Compound & Symmetry & System & Method & Remark & Result \\
\hline
LiSr2Al(CN2)4 & C2/c & (001) surface, ending in half a plane of N over C, from the bulk band edges & HSE06 & - & ionization potential 6.21 eV \\
ordered Ga₀.₁₂₅Al₀.₈₇₅N(001) slab & Cm & terminated by Al₂N₂ over Al₂N₂ and Al₂N₂, from the bulk band edges & r2SCAN & - & ionization potential 6.16 eV \\
MgBeSi2P4 & I-4 & self-trapped electron & r2SCAN & no self-trapped carrier was found & trapping energy 0.00 eV \\
hafnium disulfide (HfS₂) & Fd3̄m & substitutional Eu on the Hf site & r²SCAN with HSE06 band edges & further charges may be stable & transition level above valence band (0/-1) 0.38 eV; transition level below conduction band (0/-1) 1.05 eV; transition level above valence band (-1/-2) 1.30 eV; transition level below conduction band (-1/-2) 0.13 eV \\
IGZO (InGaZnO₄) & P2/m & In vacancy neighboring substitutional Al on the Zn site, alloy in an ordered configuration & HSE06 & Al_Zn–v_In can rearrange into a lower defect & binding energy (positive if they attract) (Al_Zn(+1) + v_In(-2) → Al_Zn–v_In(-1)) 0.76 eV; binding energy (positive if they attract) (Al_Zn(+1) + v_In(-3) → Al_Zn–v_In(-2)) 0.94 eV \\
magnesium orthogermanate (Mg₂GeO₄) & Imma & antisite Mg on the Ge sublattice & r²SCAN with HSE06 band edges & - & unpaired electrons (charge 0) 2; unpaired electrons (charge -1) 1; unpaired electrons (charge -2) 0.00 \\
β-cobalt aluminide & - & V as a dilute alloying solute & r2SCAN & it replaces Al & heat of solution at saturation 0.34 eV; change of volume 1.3 Å³ per solute atom \\
Bi₂In₂Se₅(0001) slab & P3̄m1 & terminated by Se over Bi & r²SCAN+rVV10 & - & surface energy 0.15 J/m² \\
ferroelectric orthorhombic hafnium oxide & - & substitutional Ta on the Hf site neighboring substitutional Sc on the Hf site & HSE06 & - & net spin moment (charge +1) 1 μB; net spin moment (charge 0) 0 μB; net spin moment (charge -1) 1 μB; net spin moment (charge -2) 2 μB \\
ordered Ga₀.₅Al₀.₅F₃ & R3̄ & F vacancy, in the growth regime where the defect forms most readily & r²SCAN with HSE06 band edges & - & formation energy with Fermi level in mid gap 0.33 eV \\
ordered LiTa₀.₇₅Nb₀.₂₅O₃ & R3 & Ta vacancy, 3a site (0, 0, 0.39), most favorable growth conditions for the defect & r²SCAN with HSE06 band edges & - & formation energy with Fermi level in mid gap 5.28 eV \\
Ba2PtHfO6 & Fm-3m & (111) surface, ending in half a plane of Pt over BaO3 & r2SCAN & - & empty surface states below conduction bottom 1.48 eV; tensile surface stress averaged over directions -1.7 N/m \\
AgFeV2O7 & P-1 & (100) surface, ending in O over O and AgFe, from the bulk band edges & r²SCAN+U & - & electron affinity 5.23 eV \\
GeVO₂(101̄1) slab & R3̄m & terminated by a half layer of Ge over O & r2SCAN & - & tensile surface stress averaged over directions 0.2 N/m \\
NdEr3S6 & P21/m & interstitial Er, in the growth that favours it most & r²SCAN with HSE06 band edges & further charges may be stable & formation energy with Fermi level in mid gap -0.06 eV \\
Y2Sc4Ge3O2 & I4/mmm & (103) surface, ending in Ge over Sc & r2SCAN & - & surface energy 1.37 J/m² \\